Simulation summary

Q: What does r2SCAN+rVV10 give for CuGaO2 (11-20) with a V2GaC (0001) overlayer?
A: The shortest distance across is 1.97 Å and the interface dipole is 0.89 eV.

Task: estimate the r2SCAN+rVV10 result for BeSiN2 (010) with a NbRu (101) overlayer.
Answer: shortest distance across 2.01 Å and interface dipole -0.11 eV

Q: What does r2SCAN+rVV10 give for InGaN2 (100) [wurtzite (11-20)] with a ScPd3 (100) overlayer?
A: The shortest distance across is 2.03 Å and the interface dipole is -0.22 eV.

Task: estimate the r2SCAN+rVV10 result for Ga2S3 (010) with a cubic TaN (100) overlayer.
Answer: shortest distance across 2.53 Å and interface dipole -2.08 eV

Q: What does r2SCAN+rVV10 give for Fm-3m DyH2(111) on R-3m RbYS2(10-14)?
A: The shortest distance across is 2.15 Å and the interface dipole is 0.75 eV.

Task: estimate the r2SCAN+rVV10 result for SnF4 (001) with a CrO2 (100) overlayer.
Answer: shortest distance across 1.89 Å and interface dipole -2.81 eV

Q: What does r2SCAN+rVV10 give for Cu2CdGeTe4 (110) with a SiTe2 (10-10) overlayer?
A: The shortest distance across is 2.50 Å and the interface dipole is -0.42 eV.

Q: What does r2SCAN+rVV10 give for BeSiN2 (010) with an Ac (111) overlayer?
A: The shortest distance across is 2.44 Å and the interface dipole is -1.28 eV.

Q: What does r2SCAN+rVV10 give for Im-3m Li(111) on P63/mmc WSe2(0001)?
A: The shortest distance across is 2.54 Å and the interface dipole is -1.19 eV.

Task: estimate the r2SCAN+rVV10 result for GeSb2Te4 (0001) with a PdAs2 (111) overlayer.
Answer: shortest distance across 2.66 Å and interface dipole 0.15 eV

Task: estimate the r2SCAN+rVV10 result for KI (100) with a Ti3B4 (001) overlayer.
Answer: shortest distance across 3.24 Å and interface dipole 2.42 eV

Task: estimate the r2SCAN+rVV10 result for P63/mmc Zr(10-10) on P2/c InNbO4(010).
Answer: shortest distance across 2.04 Å and interface dipole -0.06 eV

Q: What does r2SCAN+rVV10 give for ScAlO3 (100) with a PtCoO2 (0001) overlayer?
A: The shortest distance across is 1.99 Å and the interface dipole is 0.41 eV.

Q: What does r2SCAN+rVV10 give for AgLaOS (001) with a hexagonal BN (0001) overlayer?
A: The shortest distance across is 2.57 Å.

Q: What does r2SCAN+rVV10 give for NdSF (001) with a PdAs2 (100) overlayer?
A: The shortest distance across is 2.59 Å and the interface dipole is -0.05 eV.

Q: What does r2SCAN+rVV10 give for As2Te3 (100) with an In (101) overlayer?
A: The shortest distance across is 2.84 Å and the interface dipole is -0.41 eV.

Q: What does r2SCAN+rVV10 give for Pm-3m HoTl(100) on P4/ncc Sr3SiO5(101)?
A: The shortest distance across is 2.05 Å and the interface dipole is 1.83 eV.

Q: What does r2SCAN+rVV10 give for P63/mmc WSe2(0001) on Pnma LaGaO3(110)?
A: The shortest distance across is 3.12 Å and the interface dipole is 0.08 eV.

Task: estimate the r2SCAN+rVV10 result for P21/c GeS2(001) on Fd-3m C(111).
Answer: shortest distance across 1.81 Å

Q: What does r2SCAN+rVV10 give for BaNb2O6 (021) with a Pt (100) overlayer?
A: The shortest distance across is 2.05 Å and the interface dipole is 2.17 eV.

Task: estimate the r2SCAN+rVV10 result for MgTe2O5 (010) with an Ag3Sn (001) overlayer.
Answer: shortest distance across 2.38 Å and interface dipole -0.16 eV

Q: What does r2SCAN+rVV10 give for ZnSe (100) with a cubic C (100) overlayer?
A: The shortest distance across is 1.91 Å.

Q: What does r2SCAN+rVV10 give for GeS (100) with a Sb2Te (0001) overlayer?
A: The shortest distance across is 3.32 Å and the interface dipole is -0.08 eV.

Q: What does r2SCAN+rVV10 give for CaSnF6 (01-12) with a ThNi2 (10-11) overlayer?
A: The shortest distance across is 2.32 Å and the interface dipole is -1.00 eV.